Simulation summary

At the r2SCAN+rVV10 shifted to the HSE06 gap level, CoFeS2 (Aem2) shows a long-wavelength index of refraction of 3.26, a high-frequency dielectric constant ε$_{∞}$ of 10.6, a real refractive index (589 nm) of 3.95, a Δn (long-wavelength limit) of 1.234, a birefringence at a wavelength of 589 nm of 1.914 and a threshold energy for direct absorption of 1 per micrometer of 1.90 eV. At the r2SCAN+rVV10 shifted to the HSE06 gap level, PuBaTl$_{2}$Cl$_{8}$ (P2/m) shows a long-wavelength index of refraction of 2.13, a high-frequency dielectric constant ε$_{∞}$ of 4.53, a real refractive index (589 nm) of 2.01, a Δn (long-wavelength limit) of 0.104, a birefringence at a wavelength of 589 nm of 0.130 and a threshold energy for direct absorption of 1 per micrometer of 1.07 eV. At the r2SCAN shifted to the HSE06 gap level, Cu$_{2}$Er$_{2}$O$_{5}$ (Pna2$_{1}$) shows a long-wavelength index of refraction of 1.97, a high-frequency dielectric constant ε$_{∞}$ of 3.89, a real refractive index (589 nm) of 2.02, a Δn (long-wavelength limit) of 0.087, a birefringence at a wavelength of 589 nm of 0.105 and an Abbe no. of 26. At the r2SCAN+U shifted to the HSE06 gap level, LaBiMn2O6 (Pmc21) shows a long-wavelength index of refraction of 2.50, a high-frequency dielectric constant ε$_{∞}$ of 6.25, a real refractive index (589 nm) of 2.78, a Δn (long-wavelength limit) of 0.121, a birefringence at a wavelength of 589 nm of 0.251 and a threshold energy for direct absorption of 1 per micrometer of 2.34 eV. At the r2SCAN shifted to the HSE06 gap level, PdCrTiO6 (P42nm) shows a long-wavelength index of refraction of 2.98, a high-frequency dielectric constant ε$_{∞}$ of 8.85, a real refractive index (589 nm) of 3.37, a Δn (long-wavelength limit) of 0.188, a birefringence at a wavelength of 589 nm of 0.501 and a threshold energy for direct absorption of 1 per micrometer of 1.96 eV. At the r2SCAN shifted to the HSE06 gap + spin-orbit coupling level, K3TaPo4 (I-43m) shows a long-wavelength index of refraction of 2.67, a high-frequency dielectric constant ε$_{∞}$ of 7.10, a real refractive index (589 nm) of 2.90, a threshold energy for direct absorption of 1 per micrometer of 1.07 eV, a calculated onset–gap separation (E$_{onset}$ − E$_{gap}$) of 0.00 eV and a threshold energy for direct absorption of 10 per micrometer of 1.87 eV. According to r2SCAN+rVV10 shifted to the HSE06 gap, VFrTe$_{2}$ (C2/c) has a long-wavelength index of refraction of 2.81, a high-frequency dielectric constant ε$_{∞}$ of 7.87, a real refractive index (589 nm) of 2.17, a Δn (long-wavelength limit) of 0.834, a birefringence at a wavelength of 589 nm of 0.549 and a threshold energy for direct absorption of 1 per micrometer of 0.80 eV. At the r2SCAN+rVV10 shifted to the HSE06 gap level, CuPb$_{2}$O$_{2}$IBr (Cm) shows a long-wavelength index of refraction of 2.55, a high-frequency dielectric constant ε$_{∞}$ of 6.51, a real refractive index (589 nm) of 3.03, a Δn (long-wavelength limit) of 0.260, a birefringence at a wavelength of 589 nm of 0.753 and a threshold energy for direct absorption of 1 per micrometer of 1.84 eV.